Calculated properties

r²SCAN+rVV10 predicts that an α-In2Se3-type monolayer of In2Se3 (at +1% biaxial strain, uniform polarization reversal at fixed lattice, starting with the fourfold metal below and sixfold above, s is the path length over all atoms) (remark: not checked against measurements) has an energy relative to the start at s = 0.27 Å of 3.9 meV per 5-atom cell, an energy relative to the start at s = 0.55 Å of 13.8 meV per 5-atom cell, an energy relative to the start at s = 0.83 Å of 26.5 meV per 5-atom cell, an energy relative to the start at s = 1.05 Å of 35.3 meV per 5-atom cell, an energy relative to the start at s = 1.31 Å of 43.6 meV per 5-atom cell and an energy relative to the start at s = 1.58 Å of 45.9 meV per 5-atom cell.